Calculated properties

crystal & space group & system & method & remark & result \\
\hline
Ta$_2$N & P$\bar{3}$1m, #162 & C$_{i}$ migration, stable configuration: substitutional C on the N sublattice plus the ejected N atom & RPBE on rescaled r2SCAN geometries & not checked against measurements; the lowest interstitial has a host atom off its site, which may take a high barrier to reach; in the undisturbed crystal it would dissolve less, bind to vacancies more strongly and perhaps move faster; reaching this path from the most stable site may cost more & activation barrier for 3D migration neglecting zero-point vibrational energy 3.57 eV; 3D diffusion barrier with r2SCAN zero-point correction 3.53 eV \\
VSi$_2$ & P6$_2$22, #180 & B$_{i}$ migration & r2SCAN meta-GGA & not checked against measurements; reaching this path from the most stable site may cost more & activation barrier for 3D migration neglecting zero-point vibrational energy 2.43 eV; zero-point-corrected energy barrier to three-dimensional migration 2.39 eV \\